When a nanosheet of VSiTe in P4/nmm, No. 129 (1-layer slab) is calculated with PBEsol+DMFT, the max. long-lived d moment (PM state) is 0.299 Bohr magnetons, the max. d-shell μ_inst is 1.896 Bohr magnetons and the mass enhancement factor is 1.313.
We ran PBEsol+DMFT on a neutral Mg vacancy in Mg2MnAu9 in P4/mmm (24-atom cell) and found that its max. long-lived d moment (PM state) is 3.987 Bohr magnetons and its max. d-shell μ_inst is 4.055 Bohr magnetons.
We ran PBEsol+DMFT on cobalt substituting for platinum (site 1 of 3) in Sr2Pt4Ga3As in C222, No. 21 (1 out of 12) and found that its max. long-lived d moment (PM state) is 0.819 Bohr magnetons and its max. d-shell μ_inst is 1.527 Bohr magnetons.
We ran PBEsol+DMFT on CsMnCl3 in R3m and found that its max. long-lived d moment (PM state) is 4.845 Bohr magnetons and its max. d-shell μ_inst is 4.860 Bohr magnetons.
We ran PBEsol+DMFT on the (010) surface of HfZrVN3 in Imm2 (8.9 Å film) and found that its max. long-lived d moment (PM state) is 2.447 Bohr magnetons and its max. d-shell μ_inst is 2.708 Bohr magnetons.
We ran PBEsol+DMFT on Ru2RhCo5 in P3m1, No. 156 and found that its max. long-lived d moment (PM state) is 0.870 Bohr magnetons and its max. d-shell μ_inst is 1.678 Bohr magnetons.
When a neutral chromium vacancy defect (site 2 of 2) in MgFeCr4O8 in Imm2, No. 44 (supercell of 28 atoms) is calculated with PBEsol+DMFT, the max. long-lived d moment (PM state) is 4.750 Bohr magnetons and the max. d-shell μ_inst is 4.775 Bohr magnetons.
When a neutral cobalt vacancy defect in Ru5Co in R32, No. 155 (supercell of 24 atoms) is calculated with PBEsol+DMFT, the max. long-lived d moment (PM state) is 0.316 Bohr magnetons and the max. d-shell μ_inst is 1.588 Bohr magnetons.
When chromium substituting for cobalt in MnCo2Ge in Fm-3m, No. 225 (1 out of 16) is calculated with PBEsol+DMFT, the max. long-lived d moment (PM state) is 3.378 Bohr magnetons and the max. d-shell μ_inst is 3.562 Bohr magnetons.
We ran PBEsol+DMFT on Ta4NbVN6 in P-6, No. 174 and found that its max. long-lived d moment (PM state) is 0.140 Bohr magnetons and its max. d-shell μ_inst is 1.691 Bohr magnetons.
When a neutral rhodium vacancy defect in Fe7Rh in Im-3m, No. 229 (supercell of 32 atoms) is calculated with PBEsol+DMFT, the max. long-lived d moment (PM state) is 2.291 Bohr magnetons and the max. d-shell μ_inst is 2.614 Bohr magnetons.
We ran PBEsol+DMFT on Ti6CoS2 in P31m and found that its max. long-lived d moment (PM state) is 0.156 Bohr magnetons and its max. d-shell μ_inst is 1.630 Bohr magnetons.